crystal	system	method	remark	peak cross-section of the O K-edge absorption (1st of 3 peaks) [Mb]	peak cross-section of the O K-edge absorption (2nd of 3 peaks) [Mb]	peak cross-section of the O K-edge absorption (3rd of 3 peaks) [Mb]
amorphous InGaZnO4 (cooled at 3 K/ps)	O atom (neighbours Zn at 1.95 Å (which has 4 O), Ga at 1.97 Å (4 O), Zn at 2.02 Å (4 O), Zn at 2.18 Å (5 O)), defect-free, quenched sample 2, 1 eV broadening, energy scale calibrated to ZnO's measured peak	r2SCAN with a full core hole	not checked against measurements; a learned potential made the glass	1.15	1.09	0.34